Calculated properties

- Ag₂CuSbS₄ [No. 121]: PET-OMat-S (machine-learned potential) incompressibility 56 GPa
- NaAgPtF6 [P312]: PET-MAD-S 1.6+D3(BJ) (machine-learned potential) incompressibility 34 GPa
- sodium lithium gallium telluride (NaLiGa₂Te₄) [No. 82]: PBEsol incompressibility 26 GPa
- Mg6GeO8 [Fm-3m]: MACE-MPA-0 (machine-learned potential) incompressibility 132 GPa
- Na₂InAlSeS₃ [No. 1]: PET-OMat-S (machine-learned potential) incompressibility 32 GPa
- intermetallic CaAu₂AgZn₂ [No. 164]: HSE06 incompressibility 65 GPa
- TiCo2Pt [P4/mmm]: SevenNet-l3i5 (machine-learned potential) incompressibility 204 GPa
- ordered In₀.₅Ga₁.₅Sb [No. 164]: SevenNet-l3i5 (machine-learned potential) incompressibility 36 GPa
- intermetallic Ti₄PdAg₃ [No. 123]: MACE-MPA-0 (machine-learned potential) incompressibility 123 GPa
- MgZrIrGa [F-43m]: PBEsol incompressibility 151 GPa
- MgLu3C [Pm-3m]: PBEsol incompressibility 76 GPa
- Pd2InAl [Fm-3m]: PBEsol incompressibility 155 GPa
- HfNiSi [Pnma]: PBEsol incompressibility 187 GPa
- NiMo3Se8 [R-3]: MACE-MPA-0 (machine-learned potential) incompressibility 97 GPa
- strontium gallium antimonide (SrGaSb) [No. 156]: BEEF-vdW incompressibility 32 GPa
- Ca4AsSe2Cl [I4/mmm]: PET-OMAD-S (machine-learned potential) incompressibility 44 GPa